crystal & space group & case & functional & remark & result \\
\hline
monoclinic hafnia & #14 & vacancy–niobium defect pair (Va(Hf)–Nb(Hf)) & r²SCAN & Nb_Hf–v_Hf(-4) may not be converged; Nb_Hf–v_Hf(-5) may not be converged; Nb_Hf–v_Hf can rearrange into a lower defect; at or just beyond a band edge in HSE06 & transition level above valence band (-4/-5) 4.89 eV \\
4H-silicon carbide & - & vacancy–phosphorus defect pair (Va(Si)–P(Si)) & r²SCAN & P_Si–v_Si can rearrange into a lower defect & transition level above valence band (0/-1) 1.38 eV; transition level above valence band (-1/-2) 1.96 eV; transition level above valence band (-2/-3) 2.39 eV \\